Calculated properties

| crystal | system | functional | remark | O K-edge XAS peak position (5th of 5 peaks) [eV] |
|---|---|---|---|---|
| InGaZnO4 in the amorphous state | O atom (neighbours Ga at 1.91 Å (which has 5 O), In at 2.11 Å (5 O), In at 2.15 Å (6 O); 2.41 Å from the defect) at an O vacancy (charge 0; the missing O was bonded to 1 In and 3 Ga; nearest metals Ga at 1.8 Å, Ga at 2.3 Å, Ga at 2.3 Å, In at 2.4 Å and Ga at 3.6 Å), 1 eV smearing, energy calibration from the experimental ZnO peak position | r²SCAN with half a core hole | such values missed their lab check; a learned potential made the glass; it may ionize in a larger cell | 544.6 |